Calculated properties

Compound; System; Functional; Remark; avg. NN bond length at the Hg atom [Å]; Hg off-center displacement [Å]; Average first-nearest-neighbor (1NN) distance at the host site prior to substitution [Å]
InSb (F-43m) with Hg on 3.12% of the In sites (4.5×10²⁰ cm⁻³); periodic array of neutral dopants, at the undoped r2SCAN+rVV10 lattice, site symmetry -43m; DFT (r2SCAN); not checked against measurements; 2.790; 0.00; 2.824